Simulation summary

r2SCAN+rVV10 predicts that PbTiO3(100) (P4mm) grown on MoSe2(0001) (P6_3/mmc) has a work of interfacial separation of 0.51 J/m², a minimum atom–atom distance between film and substrate of 2.95 Å and a dipole potential step across the interface of 0.18 eV.
r2SCAN+rVV10 gives Sn(100) on Sr-ended SrSnO3(010) (orthorhombic perovskite structure) (remark: this method failed a lab check: a work of adhesion's change between two substrates) a work of separation (WoS) of 0.60 J/m², an interfacial work of adhesion (bounded above by 2γ of the metal) of 0.60 J/m² and a wetting angle of 89 deg.